Computed values

Formula; Space group; Theory; Bulk modulus B_0 [GPa]
trigonal C3 Mo3 N1 Ti1; P3m1, #156; MACE-MPA-0 (machine-learned potential); 330